compound & symmetry & functional & remark & result & measured \\
\hline
rhombohedral CdPdO$_{3}$ & R$\bar{3}$, no. 148 & HSE06 & - & computed minimum vertical gap between the valence and conduction bands 2.67 eV & - \\
monoclinic Hg$_{3}$W$_{4}$Mo$_{2}$Se$_{12}$ & C2/m, no. 12 & HSE06 & - & computed minimum vertical gap between the valence and conduction bands 0.96 eV & - \\
monoclinic GeBr$_{2}$ & P2$_{1}$/m, no. 11 & HSE06 & - & computed minimum vertical gap between the valence and conduction bands 1.78 eV; bandgap calculated with spin–orbit coupling (SOC) 1.75 eV & - \\
orthorhombic BaGe$_{2}$O$_{5}$ & Cmce, no. 64 & HSE06 & - & computed minimum vertical gap between the valence and conduction bands 3.97 eV; bandgap calculated with spin–orbit coupling (SOC) 3.97 eV; density 6.12 g/cm3; ΔE vs. competing phases 59 meV atom⁻¹ & - \\
orthorhombic OF$_{2}$ & Imm2, no. 44 & HSE06 & - & computed minimum vertical gap between the valence and conduction bands 5.03 eV & - \\
Ga3N2O2F11 & P-1 & HSE06 & - & computed minimum vertical gap between the valence and conduction bands 5.16 eV & - \\
Pb2Bi2Te2Se2S & P-3m1 & HSE06+D3 & - & computed minimum vertical gap between the valence and conduction bands 0.49 eV; density 8.18 g/cm3; ΔE vs. competing phases 2 meV atom⁻¹ & - \\
monoclinic Na$_{3}$Y$_{2}$ScS$_{6}$ & C2/m, no. 12 & HSE06 & - & computed minimum vertical gap between the valence and conduction bands 3.50 eV & - \\
trigonal BaSnTeO$_{6}$ & P312, no. 149 & HSE06 & - & computed minimum vertical gap between the valence and conduction bands 4.65 eV; bandgap calculated with spin–orbit coupling (SOC) 4.56 eV & - \\
BS & P2/m & HSE06 & - & computed minimum vertical gap between the valence and conduction bands 3.00 eV & - \\
monoclinic BaGa$_{2}$O$_{4}$ & Cm, no. 8 & r²SCANh & - & computed minimum vertical gap between the valence and conduction bands 4.52 eV; density 5.24 g/cm3 & - \\
orthorhombic Be$_{2}$PN$_{3}$ & Cmc2$_{1}$, no. 36 & HSE06 & - & computed minimum vertical gap between the valence and conduction bands 6.48 eV & - \\
tetragonal ordered PbHf$_{0.5}$Ti$_{0.5}$O$_{3}$ & P4mm, no. 99 & HSE06 & - & computed minimum vertical gap between the valence and conduction bands 3.90 eV; bandgap calculated with spin–orbit coupling (SOC) 3.21 eV & - \\
monoclinic CoGaO$_{3}$ & C2/m, no. 12 & HSE06 & - & computed minimum vertical gap between the valence and conduction bands 3.61 eV; bandgap calculated with spin–orbit coupling (SOC) 3.51 eV & - \\
orthorhombic YCrS$_{3}$ & Pnma, no. 62 & HSE06 & - & computed minimum vertical gap between the valence and conduction bands 1.34 eV; bandgap calculated with spin–orbit coupling (SOC) 1.33 eV & - \\
RbTlEr4Ta2W4O24 & C2 & PBE0 & 4f levels left out & computed minimum vertical gap between the valence and conduction bands 5.27 eV & - \\
trigonal Al$_{4}$Si$_{3}$N$_{8}$ & P3m1, no. 156 & HSE06 & - & computed minimum vertical gap between the valence and conduction bands 3.74 eV & - \\
orthorhombic AlAsO$_{4}$ & Cmmm, no. 65 & HSE06 & - & computed minimum vertical gap between the valence and conduction bands 3.58 eV; bandgap calculated with spin–orbit coupling (SOC) 3.58 eV & - \\
rhombohedral ordered GeSe$_{0.75}$S$_{0.25}$ & R3m, no. 160 & r²SCAN & - & computed minimum vertical gap between the valence and conduction bands 0.70 eV & - \\
tolbachite (CuCl$_{2}$) & - & HSE06 & - & computed minimum vertical gap between the valence and conduction bands 2.90 eV & - \\
2H-CuAlO$_{2}$ & - & HSE06 & - & computed minimum vertical gap between the valence and conduction bands 3.94 eV; density 5.11 g/cm3; ΔE vs. competing phases -35 meV atom⁻¹ & CuAlO2 (rhombohedral, R-3m): density = 5.104 g/cm³ (X-ray) \\
hexagonal KTaSeS & P6$_{3}$mc, no. 186 & HSE06 & - & computed minimum vertical gap between the valence and conduction bands 1.72 eV; bandgap calculated with spin–orbit coupling (SOC) 1.17 eV & - \\
Cu2CdGeTe4 & I-42m & HSE06 & - & computed minimum vertical gap between the valence and conduction bands 0.74 eV & - \\
orthorhombic CdSbAs & I2$_{1}$2$_{1}$2$_{1}$, no. 24 & HSE06 & - & computed minimum vertical gap between the valence and conduction bands 1.29 eV & - \\